Calculated properties

Formula  Space group  Method  Result
Mg2ZnO3  Cmc2_1  DFT (r2SCAN)  nearest neighbours (Mg–O) 1.96 Å; nearest neighbours (Zn–O) 1.97 Å
C6H8N2NiO4S  Cmcm  r2SCAN+rVV10  nearest neighbours (N–H) 1.02 Å; nearest neighbours (H–C) 1.08 Å; nearest neighbours (C–C) 1.39 Å; nearest neighbours (O–S) 1.48 Å; nearest neighbours (Ni–O) 2.04 Å
K3Al2As3  P2_1/m  r2SCAN+rVV10  nearest neighbours (Al–As) 2.44 Å; nearest neighbours (K–As) 3.26 Å
Ag2CuPtO4  P2/m  DFT (r2SCAN)  nearest neighbours (Cu–O) 1.94 Å; nearest neighbours (Pt–O) 2.01 Å; nearest neighbours (Ag–O) 2.10 Å
Sr2BiFeO6  P2_1/c  r2SCAN+U  nearest neighbours (Fe–O) 2.01 Å; nearest neighbours (Bi–O) 2.10 Å; nearest neighbours (Sr–O) 2.53 Å
CuRh2O4  I41/amd  DFT (r2SCAN)  nearest neighbours (Cu–O) 2.00 Å; nearest neighbours (Rh–O) 2.04 Å
ordered YAgSe1.5S0.5  Cm  DFT (r2SCAN)  nearest neighbours (Ag–S) 2.64 Å; nearest neighbours (Ag–Se) 2.70 Å; nearest neighbours (Y–S) 2.75 Å
Y2P4O13  C222_1  DFT (r2SCAN)  nearest neighbours (P–O) 1.49 Å; nearest neighbours (Y–O) 2.21 Å
Rb2LiVS4  Fddd  r2SCAN+rVV10  nearest neighbours (V–S) 2.15 Å; nearest neighbours (Li–S) 2.39 Å; nearest neighbours (Rb–S) 3.39 Å
Ba2Ca2P2O  I4/mmm  r2SCAN+rVV10  nearest neighbours (Ca–O) 2.31 Å; nearest neighbours (Ba–O) 2.83 Å; nearest neighbours (Ca–P) 3.10 Å
CuGaTeSe  Cc  r2SCAN+rVV10  nearest neighbours (Cu–Se) 2.40 Å; nearest neighbours (Ga–Se) 2.44 Å; nearest neighbours (Cu–Te) 2.55 Å
Sr2ZnAs2  Cmc2_1  r2SCAN+rVV10  nearest neighbours (Zn–As) 2.55 Å; nearest neighbours (Sr–As) 3.01 Å
La2PtO4  Cmce  DFT (r2SCAN)  nearest neighbours (Pt–O) 2.07 Å; nearest neighbours (La–O) 2.35 Å
Ho2MgSe4  Fd-3m  r2SCAN+rVV10  nearest neighbours (Mg–Se) 2.59 Å; nearest neighbours (Ho–Se) 2.83 Å
Rb2NaMnF6  I4/mmm  r2SCAN+U  nearest neighbours (Mn–F) 1.87 Å; nearest neighbours (Na–F) 2.25 Å; nearest neighbours (Rb–F) 2.94 Å
BaSbO(BO3)  Pnma  DFT (r2SCAN)  nearest neighbours (B–O) 1.37 Å; nearest neighbours (Sb–O) 1.90 Å; nearest neighbours (Ba–O) 2.75 Å